Calculated properties

rev-vdW-DF2 predicts that monoclinic Ba2Ge2S3Se3 (C2/m, no. 12) has a mean Ba-site bond distance (CN = 6) of 3.202 Å.
DFT (PBEsol) predicts that antiperovskite Y3InC (remark: without LO-TO splitting) has a maximum zone-center phonon frequency (no LO-TO splitting) of 310 cm⁻¹.
DFT (LDA) gives 2H-SiC a single-crystal elastic constant C33 of 577.3 GPa, a single-crystal elastic constant C44 of 161.2 GPa, a Poisson's ratio from the Hill-averaged bulk and shear moduli of 0.165, a theoretical Vickers hardness (Hv, empirical model) of 29.95 GPa, an aggregate compressional wave velocity VP of 12.23 km s⁻¹ and a S-wave velocity of the polycrystalline material of 7.751 km s⁻¹. In experiments on SiC (phase not stated), the Knoop hardness is 2500 kgf/mm² (100 g load, average), the longitudinal speed of sound is 12.5 km/s (macroscopically isotropic) and the transverse speed of sound is 7.27 km/s (approximate). In experiments on SiC (α, P63mc), the Poisson's ratio is 0.16 (ceramic, 1% voids, 3.177 g/cm3).
PET-OMAD-S (machine-learned potential) predicts that Pb2CGe (Pmn21) has a ΔHf of 0.96 eV/atom.